Within RPBE//rev-vdW-DF2, the reaction Ru(chd)(CO)3* → Ru(chd)(CO)2* + CO* on Ru/Si-terminated CsCl-type RuSi(110) (chd: 1,3-cyclohexadiene) (remark: DFT didn't follow the whole path; the saddle is mainly another motion than the bond's breaking) is found to have an energy of the activated complex relative to the reactant in the gas phase of 0.89 eV.